Relaxed structures from a DFT study of the gas-phase oxidative addition Ru(cod)(CO)2 + CH4 → RuH(CH3)(cod)(CO)2; cod: 1,5-cyclooctadiene

They can include metastable forms and fragments. Learned potentials proposed many of the starting structures.

A free molecule (11 C, 16 H, 2 O and 1 Ru atoms, singlet), relaxed in ωB97X-D3(BJ):
30
pbc="F F F"
Ru 1.076 0.268 -0.36
C 1.762 2.279 -0.618
H 2.645 2.528 -0.007
H 2.025 2.497 -1.663
H 0.962 2.983 -0.332
C -1.069 1.041 -0.307
H -1.013 1.984 -0.855
C -0.597 1.044 0.996
H -0.213 1.992 1.384
C -0.938 -0.002 2.04
H -1.955 0.189 2.429
H -0.26 0.142 2.895
C -0.825 -1.456 1.544
H -1.799 -1.809 1.171
H -0.588 -2.103 2.402
C 0.222 -1.685 0.46
H 1.077 -2.304 0.745
C -0.059 -1.591 -0.902
H 0.578 -2.163 -1.583
C -1.411 -1.22 -1.481
H -1.264 -1.02 -2.552
H -2.092 -2.089 -1.417
C -2.061 0.011 -0.83
H -2.721 -0.291 -0.002
H -2.714 0.503 -1.567
C 2.552 -0.312 -1.358
O 3.437 -0.646 -2.001
C 2.03 0.303 1.341
O 2.642 0.382 2.302
H 0.571 0.544 -1.875
